First-principles data

MoP (P-6m2), interstitial O, under 1 bar of O2, if no compound forms by r²SCAN (remark: not checked against measurements) => log₁₀ solubility of O (O/host atomic ratio) at 100 °C -8.6, log₁₀ solubility of O (O/host atomic ratio) at 400 °C -7.0, log₁₀ solubility of O (O/host atomic ratio) at 800 °C -6.2
NbC (Fm-3m), interstitial O, O takes a site of C and pushes that atom out, under 1 bar of O2, if no compound forms by PBEsol on rescaled r2SCAN geometries (remark: not checked against measurements; the defect's cell may have distorted, which slightly raises its energy) => log₁₀ solubility of O (O/host atomic ratio) at 100 °C -22.7, log₁₀ solubility of O (O/host atomic ratio) at 400 °C -14.0, log₁₀ solubility of O (O/host atomic ratio) at 800 °C -9.9
NiSi2 (nickel disilicide) (Fm-3m, No. 225), oxygen at an interstitial site, under 1 bar each of H2O and H2, if no compound forms by r²SCAN (remark: not checked against measurements) => log₁₀ solubility of O (O/host atomic ratio) at 100 °C -19.1, log₁₀ solubility of O (O/host atomic ratio) at 400 °C -11.3, log₁₀ solubility of O (O/host atomic ratio) at 800 °C -7.5
W2C (tungsten hemicarbide) (P-31m, No. 162), oxygen at an interstitial site, under 1 bar each of H2O and H2, if no compound forms by RPBE on rescaled r2SCAN geometries (remark: not checked against measurements) => log₁₀ solubility of O (O/host atomic ratio) at 100 °C -34.7, log₁₀ solubility of O (O/host atomic ratio) at 400 °C -20.3, log₁₀ solubility of O (O/host atomic ratio) at 800 °C -13.5